Calculated properties

formula; space group; system; functional; remark; binding-energy shift of the W 4f photoemission peak from its position in the defect-free material [eV]
2H-WS2; P63/mmc; N on S's site next to Nb on W's site, 2H polytype, at the measured lattice, charge 0, atom: W with 1 N at 2.00 Å and 5 S at 2.40 to 2.43 Å, 2.0 Å from the defect; HSE06 ΔSCF on r2SCAN geometries; such values missed their lab check, which had only other elements; -0.11